hybrid DFT (HSE06) predicts that molybdenum at an interstitial site (Mo_i) in baddeleyite-type HfO2 (net spin 1 μB at charge -1 and 0 μB at charge -2) (remark: such energies were too low in their lab check) has a vertical photoionisation energy for electron release from charge state -2 of 1.34 eV.